Simulation summary

Crystal; Theory; D-band centre of top-layer Ir relative to the Fermi level [eV]
Ir(111) under 3% of biaxial compression; r2SCAN+rVV10; -2.58